Computed values

1. Si(111), with one H on each top Si atom, cell's unreacted Si-H bonds (5, held in place) around the step Si-H* + MoO2Cl2 → Si-MoO2Cl* + HCl, 1.2 nm² cell: PBEsol Born charges (remark: not checked against measurements; rough, from few k-points) sum of the infrared intensities of their stretching vibrations before the step, for light polarized along the surface normal 57 km/mol